Computed values

formula; space group; case; functional; remark; result
one Cs atom on free-standing graphene with a divacancy whose 4 rim atoms are replaced by O; -; at the transition state for passing through; r2SCAN+rVV10; the spin state depends on the k-mesh; "Cs magnetic moment (Hirshfeld) 0.01 Bohr magnetons; spin moment of the whole cell (N↑ − N↓) 0.05 Bohr magnetons"
gas-phase EI fragmentation SiClBr2I + e⁻ → [SiClBr2]⁺ + I + 2e⁻; -; -; B2GP-PLYP-D3(BJ)//ωB97X-D3(BJ); not checked against measurements; E_th (thermochemical, 0 K) 10.64 eV
gas-phase dissociation SbMe2(SMe)⁺ → SbMe(SMe) + CH3⁺; -; -; ωB97M-V//ωB97X-D3(BJ); not checked against measurements; dissociation energy at 0 K 4.24 eV
GaAs; -; V(Ga)-B(Ga), charge -3, atom: As with 1 B at 2.13 Å and 2 Ga at 2.45 to 2.46 Å, 2.1 Å from the defect; PBEsol ΔSCF on r2SCAN geometries; "such values missed their lab check; one k-point can split like atoms by about 0.3 eV"; E_B(As 3d) − E_B(As 3d, perfect crystal) -1.11 eV
H interstitial in 5:1:3 (In:Ga:Zn) amorphous In-Ga-Zn oxide; -; structure 4, 168 atoms per cell, E_F = E_C, μ = ½E(H2); r2SCAN; "a learned potential made the glass; the activation energy is too high, to judge by measurements"; formation plus migration energy for long-range diffusion, from the lowest-energy site, charge state +1 -0.09 eV
a-InGaZnO4 at a low density of 5.24 g/cm³; -; "O atom (bonded to 2 In and 1 Ga; 2.85 Å from the defect) at an O vacancy holding one H (charge +1; as H on metal; the missing O was bonded to 2 In and 1 Ga; nearest metals Ga at 1.8 Å, In at 2.3 Å, In at 2.4 Å, Ga at 3.3 Å and In at 3.4 Å)"; r2SCAN; "not checked against measurements; a learned potential made the glass; without the cell's charged background, about 0.2 eV higher per unit of positive charge; with the core hole its sign may differ"; "initial-state O 1s core-level binding energy shift relative to the O average in the defect-free film 0.16 eV; ΔE_B(O 1s, initial state) with respect to the same site in the defect-free cell 0.57 eV"
gas-phase SiH2Cl2 activation by PtCl2(CO)2 through oxidative addition to yield Pt(SiH2Cl)Cl3(CO)2; -; -; ωB97X-D3(BJ); -; "activation entropy ΔS‡ at 298 K and 1 bar for the singlet pathway from isolated reactants -172.6 J/(mol K); ZPVE term in the enthalpy barrier for the singlet channel with respect to infinitely separated reactants 1.1 kJ/mol"
amorphous In-Ga-Zn oxide (In:Ga:Zn = 1:3:6); -; "nearest metal to an H on metal at an O vacancy holding one H (charge -1; with two electrons trapped on metals)"; HSE06 ΔSCF on r2SCAN geometries; "not checked against measurements; a learned potential made the glass; without the cell's charged background, about 0.2 eV higher per unit of positive charge; some sites may ionize in a larger cell; most sites are probably less stable than at charge +1"; "Ga 2p XPS binding-energy shift from the element's average in the defect-free film (mean over 6 Ga-occupied sites) 0.18 eV; Ga 2p XPS binding-energy shift from the element's average in the defect-free film (lowest of 6 sites occupied by Ga) -0.25 eV; E_b(Ga 2p, highest of 6 Ga sites) − E_b(Ga 2p, defect-free film mean) 0.53 eV"
unsupported w-GaN(0001) film (P6_3mc, 6 cation layers); -; 3 H⁺ on the negative surface balanced by as many NH2⁻ on the positive surface, adsorbed in a 35 Å² (2×2) cell; r2SCAN+rVV10; "the same calculation in HSE06 missed its lab check; sensitive to the arrangement of H; the k-mesh can miss a band edge"; "ionisation energy I from bulk E_v at the surface with positive bound charge 5.69 eV; ionisation potential from the bulk valence band maximum at the negatively polarised face 4.27 eV"
amorphous In-Zn oxide (In:Zn = 1:3); -; "O atom (bonded to 1 In and 3 Zn; 3.16 Å from the defect) at an O vacancy (charge 0; the missing O was bonded to 1 In and 3 Zn; nearest metals Zn at 1.8 Å, Zn at 1.8 Å, Zn at 1.8 Å, In at 2.2 Å and Zn at 3.1 Å)"; LAK on r2SCAN geometries; "such values missed their lab check; a learned potential made the glass; includes a lasting rearrangement of the glass; the sign means little, as η is near 1"; ¹⁷O quadrupole coupling constant (C_Q) -1.26 MHz
O3 adsorbed on α-quartz SiO2(0001) with 9.7 × 10¹⁴ geminal silanols per cm²; -; undissociated, 0.70 molecules/nm²; ωB97M-V//r2SCAN+rVV10; the same calculation in r2SCAN+rVV10 missed its lab check; electronic adsorption energy ΔE_ads, exothermic negative -0.20 eV
hexagonal Ti; P63/mmc; Ta on Ti's site at the I2 stacking fault on (0001); RPBE on r2SCAN geometries; not checked against measurements; segregation energy at the site closest to the fault plane (negative = bound) -0.162 eV
Cu(111) under a methylated silica monolayer that faces it with 4 hydroxyl groups per Si8O12 cell; -; low-k dielectric model; RPA; "not checked against measurements; an idealized interface; sensitive to the k-points"; W_adh 0.144 J/m2
2×1 reconstruction of Si(100) with one OH and one H coadsorbed on each dimer and OH at the same end of every dimer in a row; -; "reaction Si-H* + Ru(EtCp)2 → Si-Ru(EtCp)* + EtCpH (Ru(EtCp)2 = bis(ethylcyclopentadienyl)ruthenium) at a full inhibitor layer of (dimethylamino)trimethylsilane (bound by SiMe3(NMe2) + H* → SiC3H9* + C2H7N; 3.4 per nm²), less one molecule per cell,, cell footprint 1.18 nm²"; rev-vdW-DF2//r2SCAN+rVV10; not checked against measurements; "ΔE‡ relative to the separated reactants 2.58 eV; energy barrier with respect to the adsorbed state 3.46 eV; E(adsorbed products) − E(separated reactants) 1.58 eV; energy of the separated products relative to the separated reactants 1.39 eV"
one bromine atom on suspended monolayer 1H-WS2 with a single top-side sulfur vacancy; -; translocation transition state; r2SCAN+rVV10; bonds of the sheet break open; "guest harmonic frequency ω (highest mode, sheet held rigid) 321 cm^-1; harmonic frequency of the adsorbate's 2nd highest mode (frozen substrate) 215 cm^-1; ω_harm of the guest (3rd highest mode, frozen sheet) 138 cm^-1"
reaction Al(N(CH3)2)(EtCp)* → Al(EtCp)* + N(CH3)2* on Al-terminated RuAl(100); -; -; harmonic transition-state theory on optB88-vdW//rev-vdW-DF2; the same calculation in rev-vdW-DF2 missed its lab check on barriers; "log₁₀ of the forward rate constant k_f (s⁻¹) at 200 °C 3.6; log₁₀ of the forward rate constant k_f (s⁻¹) at 300 °C 5.4; log₁₀ of the forward rate constant k_f (s⁻¹) at 400 °C 6.7; log10 of the reverse rate constant in s⁻¹ at 300 °C, per site at unit coverages 13.1"